thermal (non-plasma) ABC-type ALD of Ni on Ni(111) with A = Ni(CH2CHCH2)Cp, B = HI, C = H<sub>2</sub>, doses: 10 Pa for 2 s then 100 Pa for 10 s then 100 Pa for 10 s, with 5 s purges by a mean-field microkinetic model on r²SCAN+rVV10//rev-vdW-DF2 (worse than guessing on published processes) (remark: this model missed its lab check; the model has no sink for the precursor's carbon, so any that stays limits growth; self-limited growth, with solid C favoured) -> net Ni atom uptake per ALD cycle at 200 °C 0.55 atoms/nm²